Calculated properties

[OFR2] Cu4Ni3 in No. 139: density of states within about 0.4 eV of the Fermi energy = 0.887 states/eV per atom, spin polarization ratio near the Fermi energy = -29.55 %, highest spin magnetic moment among all atomic sites = 0.486 μ_B
[r²SCAN] Ba2O6ReYb in No. 225: length of lattice vector a = 8.335 Å
[HSE06] PtSiZr in No. 62: computed HOMO-LUMO gap = 0.000 eV
[PET-OMAD-S (machine-learned potential)] scandium(III) selenide (010) surface in No. 70, film thickness 5.4 Å: surface formation energy = 0.5 J m-2